Computed values

gas-phase reaction Al(dmap)I2 → Al(CH3N(CH2)CH2CH(CH3)O)I + HI, dmap: 1-dimethylamino-2-propoxide by ωB97M-V//PBE0-D3(BJ) (remark: not checked against measurements) => reaction enthalpy ΔrH at T = 298 K 276.6 kJ mol⁻¹
gas-phase reaction Al(NEt2)3 + H2O → Al(NEt2)2(OH) + HNEt2 by ωB97M(2)//PBE0-D3(BJ) (remark: not checked against measurements) => reaction enthalpy ΔHr at T = 298 K -53.4 kJ mol⁻¹
the gas-phase reaction AlHCl2 → AlCl2 + H by r²SCAN-D4//PBE0-D3(BJ) (remark: not checked against measurements) => reaction enthalpy ΔrH at T = 298 K 334.4 kJ mol⁻¹
gas-phase reaction CH2CCHC(CH2)OH → CH2C(OH)CHCCH + H by CCSD(T)//PBE0-D3(BJ) (remark: not checked against measurements) => reaction enthalpy ΔrH at T = 298 K 348.4 kJ mol⁻¹
the gas-phase insertion IrCl(CO)3 + SiH2 → Ir(SiH2Cl)(CO)3 by PW6B95-D3(BJ)//ωB97X-D3(BJ) (remark: the same calculation in ωB97M-V missed its lab check on transition metals' reaction enthalpies) => enthalpy change of the reaction at 298 K -291.1 kJ mol⁻¹
gas-phase reaction RuOF4 + N2H4 → RuO(NH2NH)F3 + HF by CCSD(T)//ωB97X-D3(BJ) (remark: the same calculation in ωB97M-V missed its lab check on transition metals' reaction enthalpies) => enthalpy change of the reaction at 298 K -151.4 kJ mol⁻¹
the gas-phase reaction CH2NH → CHNH + H by PBE0-D3(BJ) (remark: not checked against measurements) => reaction enthalpy ΔrH at T = 298 K 386.7 kJ mol⁻¹, reaction entropy change, ΔSr, at 298 K and 1 bar 116 J/(mol K)
gas-phase oxidative addition of HCl to Ir(CH2CHCH2)(CO)3 to form IrH(CH2CHCH2)Cl(CO)3 by CCSD(T)//ωB97X-D3(BJ) (remark: the same calculation in ωB97M-V missed its lab check on transition metals' reaction enthalpies; the path may end in a higher isomer of the product) => enthalpy change of the reaction at 298 K -22.4 kJ mol⁻¹